Computed values

Compound & Symmetry & Theory & Bulk modulus [GPa] \\
\hline
Ag₃SbSe₂S₂ & C2 & r2SCAN+rVV10 & 39 \\